First-principles data

Compound, Symmetry, System, Functional, Remark, Result
ZnPt2IrSc4, "R-3m, #166", "neutral Sc monovacancy (8-fold site), 32-site supercell, all Δμ = 0 relative to the elemental phases", r2SCAN meta-GGA, -, E_f 1.75 eV
Pd2Ta3, "I4/mmm, #139", "neutral Ta monovacancy (next to 2 Pd and 12 Ta), 25-atom supercell, Pd-rich conditions", DFT-LDA, doubtful: it includes the strain energy of another functional's geometry, E_f 3.36 eV
Hf4GeSi, P4/mcc, "Ti substituting for Hf, 1 in 16", optPBE-vdW, doubtful: it includes the strain energy of another functional's geometry, energy of substitution 0.26 eV
Ti4VN4, I4/m, "(001) surface, 6.3 Å film", r2SCAN meta-GGA, -, work function φ 2.90 eV
TaTi2Sb, "P42/mmc, #131", "neutral Sb-on-Ta antisite defect, 32-site supercell, all Δμ = 0 relative to the elemental phases", rev-vdW-DF2, doubtful: it includes the strain energy of another functional's geometry, E_f 0.52 eV
Au4Cu4Ge, I4/mmm, "(001) surface, 3.8 Å film", DFT (PBEsol), -, work function φ 4.90 eV
CdLaCsTe3, "Cmcm, #63", "neutral Te monovacancy (5-fold site), 36 atoms per supercell", HSE06 hybrid DFT, -, calculated widest band gap in the vicinity of the Fermi level 1.976 eV; calculated HOMO-LUMO energy gap ΔE_HL 1.976 eV
Al2CaTe4 (100), "P4/nbm, #125", 8.0 Å thick, GAM, -, surface energy σ 0.09 J/m2
Sn4Ge4TeSSe6, "Pm, #6", -, SevenNet-l3i5 (machine-learned potential), -, G_H 12.27 GPa; Hill Young's modulus E_H 32.52 GPa; largest normal-mode wavenumber at the simulation cell's Brillouin-zone center 210.6 1/cm; Poisson's ratio (Hill) 0.325; polycrystalline longitudinal sound velocity 2.942 km s⁻¹; S-wave velocity of the polycrystalline material 1.497 km s⁻¹
IrPTe, "Pmn21, #31", -, DFT-LDA, doubtful: it includes the strain energy of another functional's geometry, ΔH_f -0.43 eV/atom
NiIr3Sc4, "I4/mmm, #139", "Ru-for-Ir substitution (site 1 of 2), substituted fraction x = 1/12", OFR2, doubtful: it includes the strain energy of another functional's geometry, energy of substitution 0.95 eV
Al4NiCo2, "R3m, #160", -, r2SCAN meta-GGA, -, net magnetization 0.30 μB per atom
Sc2Y2La, "P4/mbm, #127", -, PET-OMat-S (machine-learned potential), without LO-TO splitting, highest-frequency Γ mode without LO–TO splitting 224 1/cm
chromium diboride (CrB2), "P63/mmc, #194", "neutral native B interstitial, 48 atoms per supercell", r2SCAN meta-GGA, -, electronic density of states near the Fermi level (within about 0.4 eV) 0.306 states/eV per atom
L12 AgPt3, -, "Re-for-Pt substitution, substituted fraction x = 1/24", DFT-LDA, doubtful: it includes the strain energy of another functional's geometry, energy of substitution 0.49 eV
RuTa2 (110), "P4/mmm, #123", 6.7 Å thick, DFT-LDA, doubtful, electronic density of states near the Fermi level (within about 0.2 eV) 1.045 states/eV per atom
CsCdAs, -, "(100) film, about 9 Å thick (on the ordered crystal's own axes)", r2SCAN meta-GGA, -, electron affinity 2.16 eV
2H delafossite silver aluminum oxide, -, "Pt-for-Ag substitution, substituted fraction x = 1/8", WC, doubtful, total magnetization of the cell 0.244 μB; highest spin magnetic moment among all atomic sites 0.092 μB
AuSn3Sb, P21/c, "(001) surface, 5.9 Å film", r2SCAN+rVV10, doubtful: it includes the strain energy of another functional's geometry, surface energy σ 0.50 J/m2
Al3GaInSb5, "P1, #1", "As-for-Sb substitution (next to 2 Al and 2 In), substituted fraction x = 1/15", DFT-LDA, -, calculated widest band gap in the vicinity of the Fermi level 0.592 eV; calculated HOMO-LUMO energy gap ΔE_HL 0.592 eV
CuAu3 (001), "Pmmn, #59", 9.8 Å thick, r2SCAN+SOC, -, work function φ 5.08 eV
PtCo2, "Pnma, #62", -, WC, -, electronic density of states near the Fermi level (within about 0.4 eV) 1.114 states/eV per atom; electron spin polarization in an energy window around E_F -55.42 %; highest spin magnetic moment among all atomic sites 1.810 μB
Cu2In, Fd-3m, "Cd substituting for In, 1 in 8", r2SCAN+SOC, doubtful, electronic density of states near the Fermi level (within about 0.4 eV) 0.322 states/eV per atom
PdCa2 (10-10), "P-62m, #189", 13.6 Å thick, DFT-LDA, -, electronic density of states near the Fermi level (within about 0.2 eV) 0.426 states/eV per atom